First-principles data

According to r2SCAN+U, VOF in Pnma has a nearest neighbours (V–O) of 2.01 Å and a nearest neighbours (V–F) of 2.08 Å.
At the r2SCAN+rVV10 level, RbLiPr<sub>2</sub>S<sub>4</sub> in Cmcm shows a nearest neighbours (Li–S) of 2.40 Å, a nearest neighbours (Pr–S) of 2.83 Å and a nearest neighbours (Rb–S) of 3.33 Å.
At the DFT-r2SCAN level, Ba<sub>5</sub>Pd<sub>6</sub> in Cmmm shows a nearest neighbours (Pd–Pd) of 2.61 Å and a nearest neighbours (Ba–Pd) of 3.14 Å.
At the DFT-r2SCAN level, Sc<sub>4</sub>C in P-3m1 shows a nearest neighbours (Sc–C) of 2.26 Å and a nearest neighbours (Sc–Sc) of 3.11 Å.
At the DFT-r2SCAN level, V<sub>5</sub>GaSn<sub>2</sub> in I4/mcm shows a nearest neighbours (Ga–Ga) of 2.48 Å, a nearest neighbours (V–V) of 2.48 Å, a nearest neighbours (V–Ga) of 2.68 Å and a nearest neighbours (V–Sn) of 2.70 Å.
At the DFT-r2SCAN level, Sr<sub>3</sub>Al<sub>2</sub>SnSi in Imm2 shows a nearest neighbours (Al–Al) of 2.54 Å, a nearest neighbours (Al–Si) of 2.56 Å, a nearest neighbours (Al–Sn) of 2.68 Å, a nearest neighbours (Sr–Al) of 3.30 Å and a nearest neighbours (Sr–Sn) of 3.40 Å.
According to r2SCAN+U, monoclinic AlCo2NaF8 in P2/m has a nearest neighbours (Al–F) of 1.80 Å, a nearest neighbours (Co–F) of 2.01 Å and a nearest neighbours (Na–F) of 2.11 Å.
At the DFT-r2SCAN level, ScNi<sub>2</sub>B<sub>4</sub> in Immm shows a nearest neighbours (B–B) of 1.76 Å, a nearest neighbours (Ni–B) of 2.02 Å and a nearest neighbours (Sc–B) of 2.41 Å.
According to DFT-r2SCAN, RhPtCu<sub>3</sub> in C2/m has a nearest neighbours (Cu–Cu) of 2.49 Å, a nearest neighbours (Rh–Rh) of 2.53 Å, a nearest neighbours (Rh–Cu) of 2.57 Å and a nearest neighbours (Pt–Cu) of 2.62 Å.
At the DFT-r2SCAN level, Dy<sub>3</sub>Ir<sub>3</sub>Ga<sub>8</sub> in Immm shows a nearest neighbours (Ga–Ga) of 2.53 Å, a nearest neighbours (Ir–Ga) of 2.54 Å, a nearest neighbours (Dy–Ir) of 2.94 Å and a nearest neighbours (Dy–Ga) of 3.01 Å.
According to DFT-r2SCAN, AuGe12Si16P3 in P1 has a nearest neighbours (P–P) of 2.28 Å, a nearest neighbours (Si–P) of 2.28 Å, a nearest neighbours (Si–Si) of 2.32 Å, a nearest neighbours (Ge–P) of 2.34 Å, a nearest neighbours (Au–Si) of 2.36 Å and a nearest neighbours (Ge–Si) of 2.36 Å.
At the DFT-r2SCAN level, Tb<sub>2</sub>SiO<sub>4</sub>Se in Pbcm shows a nearest neighbours (Si–O) of 1.63 Å, a nearest neighbours (Tb–O) of 2.36 Å and a nearest neighbours (Tb–Se) of 2.89 Å.
At the DFT-r2SCAN level, YCu<sub>2</sub>F<sub>6</sub> in C2/m shows a nearest neighbours (Cu–F) of 1.96 Å and a nearest neighbours (Y–F) of 2.20 Å.
At the r2SCAN+rVV10 level, SrSn<sub>2</sub>Te<sub>3</sub> in P-3m1 shows a nearest neighbours (Sn–Te) of 3.19 Å and a nearest neighbours (Sr–Te) of 3.31 Å.
At the r2SCAN+U level, Bi2MnInO6 in P1 shows a nearest neighbours (Mn–O) of 1.93 Å, a nearest neighbours (In–O) of 2.09 Å and a nearest neighbours (Bi–O) of 2.20 Å.
According to DFT-r2SCAN, ZrHg<sub>3</sub> in Pm-3m has a nearest neighbours (Zr–Hg) of 3.12 Å.